AlGaAs2O8 in I-4m2 by LDA (remark: doubtful: it includes the strain energy of another functional's geometry) → enthalpy of mixing ΔH_mix from the I41/amd end members GaAsO4 and AlAsO4 1.360 meV atom⁻¹